B3PW91 run on CsRb3Te2 (P-4m2) finished: volume = 55.2 Å³/atom
DFT (r2SCAN) run on MoLuO4Cl (P-1, no. 2), under biaxial strain of +2% in the (001) plane finished: volume = 17.1 Å³/atom
vdW-DF2 run on Ga2Cu2Ba (I4/mmm, no. 139) finished: volume = 23.8 Å³/atom
hybrid DFT (HSE06) run on SnPbSTe (P21/m, no. 11) finished: volume = 29.8 Å³/atom
BEEF-vdW run on PtTa5 (Cmmm, no. 65) finished: volume = 17.8 Å³/atom
DFT (LDA) run on SnSc (Cmcm, no. 63) finished: volume = 22.2 Å³/atom
MS0 run on GaCuAgIr (F-43m, no. 216) finished: volume = 13.8 Å³/atom
DFT (LDA) run on Ga3NAs2 (P3m1, no. 156) finished: volume = 18.4 Å³/atom
rev-vdW-DF2 run on Cu2AgPTe4 (I-42m, no. 121) finished: volume = 28.2 Å³/atom
DFT (r2SCAN) run on ZnTi2Zr3 (P4/mmm, no. 123) finished: volume = 19.8 Å³/atom
AM05 run on Mg2CaNSb (P4/mmm, no. 123) finished: volume = 18.6 Å³/atom
rev-vdW-DF2 run on Zr2SiPTe2 (P-4m2) finished: volume = 22.9 Å³/atom